DFT results

compound; symmetry; method; result
Hf2ZrPd2; P4/mbm; r²SCAN; "interband ε2 (0.5 eV) 72; interband ε2 (0.75 eV) 61; interband ε2 (1 eV) 57; interband ε2 (1.25 eV) 42; interband ε2 (1.5 eV) 34; interband ε2 (2 eV) 20"
orthorhombic Sc5AsSe4; Immm, #71; r²SCAN; "interband ε2 (3 eV) 4.6; interband ε2 (5 eV) 8.8"
orthorhombic Ti5H6; Immm, #71; r²SCAN; "interband ε2 (0.5 eV) 42; interband ε2 (0.75 eV) 38; interband ε2 (1 eV) 36; interband ε2 (1.25 eV) 30; interband ε2 (1.5 eV) 21; interband ε2 (2 eV) 18"
tetragonal Ti8PdCu3; P4/mmm, #123; r²SCAN; "interband ε2 (0.5 eV) 66; interband ε2 (0.75 eV) 50; interband ε2 (1 eV) 34; interband ε2 (1.25 eV) 33; interband ε2 (1.5 eV) 32; interband ε2 (2 eV) 31"